We ran HSE on vanadium incorporated on the Si sublattice next to As incorporated on the Si sublattice in 4H-silicon carbide (4H polytype, charge +1, spin 1/2, on the hexagonal site of Si and the quasi-cubic site of Si, about Cs symmetry, nucleus: Si with 4 C at 1.86 to 1.89 Å, 3.11 Å from the atom with the most spin, mean of 2 alike) (remark: the isotropic part lacks core polarization) and found that its A_iso(²⁹Si) is -25.5 MHz and its b(²⁹Si) (A∥ = a + 2b) is -1.73 MHz. When a Se substitutional next to a Ge substitutional in diamond cubic silicon (Fd3̄m, #227) (charge +1, spin 1/2, about C3v symmetry, nucleus: Si with 4 Si at 2.35 to 2.36 Å, 3.67 Å from the atom with the most spin, mean of 3 alike) is calculated with r2SCAN on HSE06 geometries (remark: probably depends on the cell's size; the isotropic part lacks core polarization), the A_iso(²⁹Si) is -9.96 MHz and the b(²⁹Si) (A∥ = a + 2b) is -0.61 MHz. We ran r2SCAN on HSE06 geometries on B incorporated on the Si sublattice next to Al incorporated on the Si sublattice in disilicon dinitride oxide (Cmc2₁, #36) (charge +1, spin 3/2, about C1 symmetry, nucleus: Si with 1 O at 1.61 Å and 3 N at 1.69 to 1.78 Å, 1.78 Å from the atom with the most spin) (remark: the isotropic part lacks core polarization) and found that its A_iso(²⁹Si) is 10.4 MHz and its b(²⁹Si) (A∥ = a + 2b) is -0.15 MHz. When Hg incorporated on the Si sublattice in beta-silicon nitride (P6₃/m, #176) (charge +1, spin 3/2, about C1 symmetry, nucleus: Si with 4 N at 1.71 to 1.74 Å, 3.66 Å from the atom with the most spin) is calculated with r2SCAN on HSE06 geometries (remark: the ground state is unsure; the isotropic part lacks core polarization), the A_iso(²⁹Si) is 7.91 MHz and the b(²⁹Si) (A∥ = a + 2b) is 0.12 MHz. When the Si vacancy next to S incorporated on the O sublattice in α-quartz silica (P3₂21, #154) (charge +1, spin 1/2, about C1 symmetry, nucleus: Si with 4 O at 1.58 to 1.82 Å, part of the defect, 5.61 Å from the atom with the most spin) is calculated with r2SCAN on HSE06 geometries (remark: this charge is never the stable one; the isotropic part lacks core polarization), the A_iso(²⁹Si) is 0.01 MHz and the b(²⁹Si) (A∥ = a + 2b) is -0.10 MHz. We ran DD-PBE0 on HSE06 geometries on the Hf vacancy next to a Si-on-Hf antisite in zircon-type hafnium silicate (charge 0, spin 1, about C1 symmetry, nucleus: Si with 4 O at 1.59 to 1.67 Å, part of the defect, 3.97 Å from the atom with the most spin) (remark: the isotropic part lacks core polarization) and found that its A_iso(²⁹Si) is 0.05 MHz and its b(²⁹Si) (A∥ = a + 2b) is -0.21 MHz. We ran PBEsol on HSE06 geometries on Si incorporated on the Hf sublattice next to Si incorporated on the Hf sublattice in monoclinic hafnium oxide (P2₁/c, #14) (charge +1, spin 1/2, about C1 symmetry, nucleus: Si with 4 O at 1.65 to 1.71 Å, part of the defect, 3.2 Å from the atom with the most spin) (remark: the isotropic part lacks core polarization) and found that its A_iso(²⁹Si) is 0.27 MHz and its b(²⁹Si) (A∥ = a + 2b) is -0.26 MHz. When P incorporated on the Si sublattice in zirconium silicate (I4₁/amd, #141) (charge -2, spin 1/2, about C1 symmetry, nucleus: Si with 4 O at 1.66 to 1.74 Å and 1 P at 2.45 Å, 2.45 Å from the atom with the most spin) is calculated with PBEsol on HSE06 geometries (remark: this charge is never the stable one; the isotropic part lacks core polarization), the A_iso(²⁹Si) is -38.8 MHz and the b(²⁹Si) (A∥ = a + 2b) is -4.13 MHz. We ran PBEsol on HSE06 geometries on vanadium at an interstitial site in zinc-blende SiGe (F4̄3m, #216) (an ordered alloy, charge 0, spin 1/2, about C3v symmetry, nucleus: Si with 4 Ge at 2.40 Å, 8.21 Å from the atom with the most spin, mean of 6 alike) (remark: the ground state is unsure; the isotropic part lacks core polarization) and found that its A_iso(²⁹Si) is 2.49 MHz and its b(²⁹Si) (A∥ = a + 2b) is 0.08 MHz. We ran DD-PBE0 on HSE06 geometries on W incorporated on the Hf sublattice next to Si incorporated on the Hf sublattice in HZO (Pc, #7) (polar orthorhombic phase, Hf and Zr in alternate (001) planes, charge +1, spin 1/2, about C1 symmetry, nucleus: Si with 4 O at 1.64 to 1.69 Å, part of the defect, 4.15 Å from the atom with the most spin) (remark: the isotropic part lacks core polarization) and found that its A_iso(²⁹Si) is -0.04 MHz and its b(²⁹Si) (A∥ = a + 2b) is -0.21 MHz.